DFT results

| Compound | Space group | System | Method | Remark | Result |
|---|---|---|---|---|---|
| CH₃CH₂I* → CH₂CH₂I* + H* step on the (0001) facet of Ru precovered with 1.3 hfac per nm² | - | 1.59 nm² cell, hfac: hexafluoroacetylacetonate | rev-vdW-DF2 | this method missed its lab check on clean surfaces' barriers; any barrier to entering the layer is left out; a reactant or product has no intact minimum; further bonds break past the saddle | energy of the transition state relative to the gas-phase reactant -1.50 eV |
| clean Mo(110) | - | loss peak (mostly the symmetric stretch of H bonded to Mo and Si) in the infrared difference spectrum (after less before, reacting groups only, field normal to the surface, 20 cm-1 line width) of the step SiH3* → SiH2* + H* (earlier: SiH4 dissociates at its bond to H), 1.1 nm² per periodic cell | r²SCAN+rVV10 | not checked against measurements; the product may have lower forms | infrared intensity lost (per cell, as that of one line of the same height) 20 km/mol |
| Al₃Li | Pm-3m, no. 221 | rearranged defect that started as N on the Al site | PBEsol + defect scattering theory | not checked against measurements; a host atom left its site as it relaxed; another form has nearly the same energy | residual resistivity in the dilute limit 12.0 μΩ cm per at.% |
| gaseous LaCl(NiPr2) | - | name: chloro(diisopropylamido)lanthanum | ωB97M-V//ωB97X-D3(BJ) | not checked against measurements | adiabatic electron affinity 0.79 eV |
| amorphous 5:1:3 indium-gallium-zinc oxide | - | In atom (with a share of the trapped electrons; neighbours O at 2.13, 2.18 and 2.29 Å; nearest metal Zn at 2.63 Å; 2.85 Å from the defect) at interstitial H (charge -1; as a hydroxyl; nearest metals Ga at 2.3 Å, Zn at 2.4 Å, In at 2.7 Å, Zn at 2.8 Å and In at 2.9 Å) | LAK ΔSCF on r²SCAN geometries | not checked against measurements; a learned potential made the glass; it may ionize in a larger cell; metals trap two of the electrons, and in HSE06 such forms are almost never as stable as charge +1; includes a lasting rearrangement of the glass; without the cell's charged background, about 0.2 eV higher per unit of positive charge | core-level In 3d binding-energy shift (relative to its element's mean in the defect-free film) -0.77 eV |
| the aqueous oxidation of the Si-Si bond of SiH(OSiH3)(SiH3)-SiH3 (a cluster model of silicon's native oxide) by H2SO5 | - | 3 further explicit waters, etchant at 1 mol/L, its parts already together, multistep oxidation | ωB97M-V/C-PCM//B3LYP-D4 | this method missed its lab check; the change with temperature is unreliable | log10 of the Eyring rate per bond in s⁻¹ (80 °C, 1 mol/L of preassociated etchant) -4.8; log10 of the Eyring rate per bond in s⁻¹ (130 °C, 1 mol/L of preassociated etchant) -3.8 |
| wurtzite BeO | P63mc | Pt migration by the interstitial mechanism, path: the lowest for long-range travel within one plane, charge 0 | HSE06 | a rival form or path lies close; not checked against measurements | lowest principal value of the saddle's elastic dipole less the ground state's orientation average (positive if it expands the crystal) -5.8 eV; middle principal value of the saddle's elastic dipole less the ground state's orientation average (positive if it expands the crystal) -3.5 eV; highest principal value of the saddle's elastic dipole less the ground state's orientation average (positive if it expands the crystal) 6.4 eV |
| anatase (TiO₂) | - | point defect Y_Ti, spin state with total moment 1 μB for defect charge 0 and 0 μB for defect charge -1 | HISS | the same atoms are lower as another defect; this method missed its lab check | transition level above valence band (0/-1) 1.59 eV; transition level below conduction band (0/-1) 2.88 eV |